Computed values

rock-salt magnesium oxide, Li substituting for Mg neighboring Ti substituting for Mg, charge 0, spin 1/2, about Cs symmetry, nucleus: Mg with 6 O at 2.07 to 2.13 Å, 2.96 Å from the atom with the most spin, mean of 2 alike; HSE06 (remark: the isotropic part lacks core polarization); isotropic ²⁵Mg hyperfine coupling a: -0.48 MHz; axial ²⁵Mg hyperfine coupling b (A∥ = a + 2b): -0.17 MHz